Computed values

aqueous [MoO3(C3H4O3)]²⁻, trigonal bipyramidal, singlet, ligand bound by 1 alcohol O and 1 carboxyl O; ligand, in any protonation state: L-lactate by B3LYP-D4/C-PCM with 12 explicit outer waters -> mean bond length from Mo to the ligand's alcohol O 1.970 Å, ⟨r(Mo–O_carboxyl)⟩ 2.285 Å, average Mo=O bond length 1.747 Å, hydrogen-bond number N_HB (donor: solute, acceptor: outer waters) 0.00, count of accepted hydrogen bonds from outer-sphere water 9
water-solvated [MoO₂(C₄H₄O₅)(H₂O)₂] complex, octahedral, singlet, ligand bound by 1 alcohol O and 1 carboxyl O, protonated at carboxyl O; ligand, in any protonation state: L-malate by B3LYP-D4/C-PCM with 12 explicit outer waters -> mean bond length from Mo to the ligand's alcohol O 1.907 Å, ⟨r(Mo–O_carboxyl)⟩ 2.227 Å, average Mo=O bond length 1.704 Å, d_avg(Mo–OH₂) 2.210 Å, hydrogen-bond number N_HB (donor: solute, acceptor: outer waters) 4, count of accepted hydrogen bonds from outer-sphere water 7